Task: estimate the hybrid DFT (HSE06) result for HfTi2SiO8(010) surface (Cmm2) (9.7 Å thick film).
Answer: VBM depth below vacuum 7.96 eV

Task: estimate the hybrid DFT (HSE06) result for a neutral Zr vacancy (site 2 of 2) in a sheet of HfZr2S3Se3 (27-atom cell) (remark: doubtful).
Answer: VBM depth below vacuum 6.85 eV

Q: What does hybrid DFT (HSE06) give for ordered In0.25Al0.75As0.5Sb0.5(11-20) surface (R3m) (4.3 Å thick film)?
A: The VBM depth below vacuum is 5.69 eV.

Q: What does r²SCAN+D3(BJ) give for a freestanding sheet of HgPF6Br (P1) (1-layer) (remark: doubtful)?
A: The VBM depth below vacuum is 10.19 eV.

Q: What does DFT (LDA) give for a sheet of ZrW2O8 (P-3m1) (2 layers)?
A: The VBM depth below vacuum is 9.21 eV.

Task: estimate the HSEsol result for a freestanding sheet of CaZnAsCl (R-3m) (2L).
Answer: VBM depth below vacuum 5.30 eV

Task: estimate the DFT (r2SCAN) result for Y2V2O7(110) surface (C2/m) (16.0 Å thick film).
Answer: VBM depth below vacuum 3.28 eV

Q: What does DFT (r2SCAN) give for the (100) surface of CdSeO4 (Pmn21) (9.9 Å film)?
A: The VBM depth below vacuum is 8.26 eV.

Q: What does SCAN give for Sr_Ca in a sheet of CaHI (12.5% Sr doping)?
A: The VBM depth below vacuum is 6.83 eV.

Task: estimate the r²SCAN+D3(BJ) result for a freestanding sheet of PdSnSe4 (P2/m) (3L).
Answer: VBM depth below vacuum 5.58 eV

Q: What does hybrid DFT (HSE06) give for CsC2N5(001) surface (C2/c) (6.0 Å thick film)?
A: The VBM depth below vacuum is 7.44 eV.

Task: estimate the LAK result for GaSb(001) surface (P4_2/mnm) (8.7 Å thick film).
Answer: VBM depth below vacuum 4.97 eV
Experiment gives GaSb (F-43m) an ionisation energy of 4.91 eV.

Task: estimate the DFT (r2SCAN) result for a sheet of Sn3Ge2Se10 (C2/m) (1 layer).
Answer: VBM depth below vacuum 6.12 eV

Q: What does DFT (PBEsol) give for the (010) surface of Cd2HgO3 (Imm2) (21.7 Å film)?
A: The VBM depth below vacuum is 5.75 eV.

Task: estimate the r²SCAN+D3(BJ) result for a sheet of InGa5Se2S4 (Cm) (2 layers) (remark: doubtful).
Answer: VBM depth below vacuum 6.21 eV

Q: What does TM give for Cs2Al2P2S(010) surface (C2/m) (9.9 Å thick film)?
A: The VBM depth below vacuum is 3.62 eV.

Q: What does DFT (PBEsol) give for a freestanding sheet of ZrMoSe4?
A: The VBM depth below vacuum is 5.81 eV.

Task: estimate the HISS result for the (100) surface of SnGe3 (C2) (10.4 Å film, hydrogen-capped) (remark: doubtful: this k-mesh is coarse for a metal).
Answer: VBM depth below vacuum 4.87 eV

Task: estimate the PBEsol+D3 result for a (100) film of BeZn2Te3 (about 8 Å thick ({110} on the underlying cubic axes), with S for the outermost Te).
Answer: VBM depth below vacuum 5.51 eV

Q: What does DFT (r2SCAN) give for Te_S (next to 3 Zr) in a sheet of ordered Hf0.25Zr0.75S2 (1 of 24 replaced)?
A: The VBM depth below vacuum is 6.54 eV.

Q: What does SCAN+rVV10 give for a freestanding sheet of VSe2 (P-6m2) (2L)?
A: The VBM depth below vacuum is 5.59 eV.

Q: What does HSE12s give for SrSiO3(010) surface (Pna2_1) (16.9 Å thick film)?
A: The VBM depth below vacuum is 6.79 eV.

Q: What does hybrid DFT (HSE06) give for the (11-20) surface of MgY2CoO6 (R-3) (10.8 Å film)?
A: The VBM depth below vacuum is 7.15 eV.

Q: What does AM05 give for SrScAgTe3(010) surface (P2_1/m) (8.5 Å thick film)?
A: The VBM depth below vacuum is 4.78 eV.

Q: What does SCAN+rVV10 give for MgAs2O6(11-20) surface (P-31m) (4.8 Å thick film)?
A: The VBM depth below vacuum is 8.05 eV.

Q: What does DFT (r2SCAN) give for the (111) surface of Ba2OsH6 (Fm-3m) (18.4 Å film)?
A: The VBM depth below vacuum is 2.65 eV.

Task: estimate the sX-LDA result for HfGeO4(001) surface (P2_12_12) (11.0 Å thick film).
Answer: VBM depth below vacuum 5.48 eV

Task: estimate the hybrid DFT (HSE06) result for a freestanding sheet of Na2HfI6.
Answer: VBM depth below vacuum 7.20 eV

Q: What does SOGGA give for orthorhombic Cu2CdGeSe4(110) surface (10.4 Å thick film)?
A: The VBM depth below vacuum is 4.76 eV.

Q: What does AM05 give for the (100) surface of Cd2Zn3S4Se (I-4m2) (5.9 Å film)?
A: The VBM depth below vacuum is 5.46 eV.

Task: estimate the HSE12s result for NaRhS2(11-20) surface (P-3m1) (9.0 Å thick film).
Answer: VBM depth below vacuum 5.32 eV

Task: estimate the DFT (LDA) result for Se_Br in a sheet of ScBr3 (4.17% Se doping).
Answer: VBM depth below vacuum 6.84 eV